Crystal, Space group, System, Functional, Result
calcium vanadium oxide (Ca2VO4), Pbam, "(010) face, t_film = 9.2 Å", HSE06, theoretical band gap 3.4 eV
Pb6S5Te, P2/m, -, r2SCAN, volume 28 Å³ per atom
InGa4As3Sb2, R3m, "Pb substituting for Ga (next to 3 As and 1 Sb), 1 in 12", mTASK, density of states within about 0.4 eV of the Fermi level 0.090 states/eV per atom
ordered MgSe0.5Te0.5, P4/mmm, "Se-site Sb, 6.25% Sb doping", r2SCAN, net spin moment of the cell 1 μB; largest spin moment on one atom 0.381 μB